crystal  case  functional  remark  lg of the substrate-to-substrate uptake rate ratio, Cu(111) divided by SiO2, T = 150 °C  lg of the substrate-to-substrate uptake rate ratio, Cu(111) divided by SiO2, T = 250 °C
clean Cu(111) vs. amorphous SiO2 with 4.1 OH/nm²  initial uptake of Hf(NO3)4 after the inhibitor (dimethylamino)trimethylsilane (100 Pa; a layer with a one-molecule gap in each cell wherever it stays), 10 Pa precursor partial pressure  transition-state theory on optB88-vdW//r²SCAN+rVV10 (no better than guessing on published processes)  r2SCAN+rVV10 missed its lab check on sticking probabilities; first steps on ideal surfaces, not a film's selectivity; one patch of a glass that a learned potential made; the slab has a lower form; this approach missed its lab check on selectivity; uptake on Cu(111) may be too high; uptake on SiO2 may be too high  1.2  1.3